r2SCAN run on orthorhombic MnCoZn₂ (Immm) finished: density = 7.91 g/cm³, energy above competing phases = -12 meV/atom, cohesive energy = 2.86 eV/atom, states at Fermi level = 0.34 per eV per atom
r2SCAN run on tetragonal Ni₃CdZn₂Al₁₂ (P4/mmm) finished: density = 4.14 g/cm³, energy above competing phases = 39 meV/atom, cohesive energy = 3.63 eV/atom, states at Fermi level = 0.27 per eV per atom
vdW-DF3-opt2 run on tetragonal LiTe₂ (I4/mmm) finished: density = 5.54 g/cm³, energy above competing phases = 124 meV/atom, states at Fermi level = 0.40 per eV per atom
r2SCAN run on hexagonal LaAu₂Zn₃ (P6/mmm) finished: density = 10.52 g/cm³, energy above competing phases = 4 meV/atom, cohesive energy = 3.06 eV/atom, states at Fermi level = 0.52 per eV per atom
r2SCAN run on rhombohedral SiB₆ (R3̄m) finished: density = 2.38 g/cm³, energy above competing phases = 72 meV/atom, cohesive energy = 5.93 eV/atom, states at Fermi level = 0.22 per eV per atom [expt.: SiB6 (Pnnm): density = 2.43 g/cm³ (ceramic, sintered)]
r2SCAN run on Nb2ON2F (P-1) finished: density = 6.23 g/cm³, energy above competing phases = 23 meV/atom, cohesive energy = 6.38 eV/atom, states at Fermi level = 0.29 per eV per atom
r2SCAN run on γ-TaON finished: density = 8.68 g/cm³, energy above competing phases = 44 meV/atom, cohesive energy = 7.30 eV/atom
r2SCAN run on monoclinic ordered HfTe₀.₇₅Se₁.₂₅ (Pm) finished: density = 7.08 g/cm³, energy above competing phases = 10 meV/atom
r²SCAN+U run on monoclinic Co₂V₂O₇ (P2₁/c) finished: density = 4.28 g/cm³, energy above competing phases = -8 meV/atom
r²SCAN+U run on In3VO4 (P63) finished: density = 4.73 g/cm³, energy above competing phases = 192 meV/atom
r2SCAN run on orthorhombic Th₂NbN₃ (Immm) finished: density = 10.63 g/cm³, cohesive energy = 7.00 eV/atom, states at Fermi level = 0.377 per eV per atom
r²SCAN+rVV10 run on rhombohedral NF₃ (R3c) finished: density = 2.15 g/cm³, energy above competing phases = 8 meV/atom, cohesive energy = 2.39 eV/atom
rev-vdW-DF2 run on Rh3InBi2 (P-6m2) finished: density = 11.21 g/cm³, energy above competing phases = 90 meV/atom, states at Fermi level = 0.53 per eV per atom
r2SCAN run on hexagonal PrCu₂Al₃ (P6/mmm) finished: density = 5.60 g/cm³, energy above competing phases = -20 meV/atom, states at Fermi level = 0.28 per eV per atom
r²SCAN+rVV10 run on tetragonal MgHg₂ZnTe₄ (I4̄2m) finished: density = 6.37 g/cm³, energy above competing phases = 14 meV/atom, cohesive energy = 2.33 eV/atom
r2SCAN run on willemite-type Zn₂GeO₄ finished: density = 4.78 g/cm³, energy above competing phases = 8 meV/atom, cohesive energy = 4.34 eV/atom [expt.: density = 4.82 g/cm³ (hexagonal)]
r²SCAN+rVV10 run on orthorhombic TlAgMn₃Te₄ (Ima2) finished: density = 5.86 g/cm³, energy above competing phases = 17 meV/atom, cohesive energy = 3.32 eV/atom
r2SCAN run on orthorhombic TiCoB (Cmcm) finished: density = 6.13 g/cm³, cohesive energy = 5.88 eV/atom, states at Fermi level = 0.353 per eV per atom
r²SCAN+rVV10 run on triclinic Cs₄Te₃SeS₂ (P1) finished: density = 4.53 g/cm³, energy above competing phases = 14 meV/atom, cohesive energy = 2.95 eV/atom
r2SCAN run on tetragonal Cr₂Mn₆Cu₃Al₈Si₁₀ (I4/mmm) finished: density = 5.36 g/cm³, energy above competing phases = 12 meV/atom, cohesive energy = 4.19 eV/atom, states at Fermi level = 0.10 per eV per atom
r²SCAN+U run on trigonal BaCoTeO₆ (P312) finished: density = 5.38 g/cm³, energy above competing phases = 3 meV/atom
r²SCAN+rVV10 run on rhombohedral KLaTe₂ (R3̄m) finished: density = 4.69 g/cm³, energy above competing phases = -90 meV/atom, cohesive energy = 4.28 eV/atom
r2SCAN run on orthorhombic Cu₃GaTe₄ (Pmn2₁) finished: density = 6.15 g/cm³, energy above competing phases = 17 meV/atom, cohesive energy = 3.15 eV/atom, states at Fermi level = 0.58 per eV per atom
r2SCAN run on Ag2InGaTe2Se2 (P1) finished: density = 5.76 g/cm³, energy above competing phases = 20 meV/atom, cohesive energy = 3.01 eV/atom
rev-vdW-DF2 run on rhombohedral HfSe (R3̄m) finished: density = 9.04 g/cm³, energy above competing phases = 437 meV/atom, states at Fermi level = 0.95 per eV per atom
r2SCAN run on OsGeSi (Cmce) finished: density = 10.75 g/cm³, energy above competing phases = 72 meV/atom, cohesive energy = 5.72 eV/atom
r²SCAN+U run on pyrite-type NiF₂ finished: density = 5.28 g/cm³, energy above competing phases = 41 meV/atom [expt.: NiF2 (P42/mnm): density = 4.7 g/cm³ (298 K)]
r²SCAN+rVV10 run on hexagonal CsKSb (P6₃/mmc) finished: density = 4.00 g/cm³, energy above competing phases = 26 meV/atom, cohesive energy = 2.08 eV/atom
r2SCAN run on TlSrMg3V3O12 (Imma) finished: density = 4.54 g/cm³, cohesive energy = 5.59 eV/atom
r²SCAN+rVV10 run on rhombohedral In₃Se₂S₂ (R3̄m) finished: density = 5.67 g/cm³, energy above competing phases = 44 meV/atom, cohesive energy = 3.46 eV/atom, states at Fermi level = 0.14 per eV per atom
r²SCAN+rVV10 run on orthorhombic HgZnBe₂Te₄ (Pmm2) finished: density = 6.17 g/cm³, energy above competing phases = 40 meV/atom, cohesive energy = 2.87 eV/atom
r2SCAN run on BiVTeO6 (P-421m) finished: density = 6.39 g/cm³, energy above competing phases = 117 meV/atom, cohesive energy = 4.56 eV/atom